First-principles data

methylated amorphous SiO2 with 2.8 Si-CH3/nm² and 1.4 OH/nm² (model of SiOCH), bis(cyclopentadienyl)cobalt adsorbed on a full inhibitor layer of (dimethylamino)trimethylsilane (bound by SiMe3(NMe2) + H* → SiC3H9* + C2H7N; 0.7 per nm²), surface cell area 1.45 nm²
functional: HSE06-D3(BJ)//r2SCAN+rVV10
remark: not checked against measurements; one patch of a glass that a learned potential made; the slab may have a lower form
molecular E_ads, negative for exothermic adsorption: -0.67 eV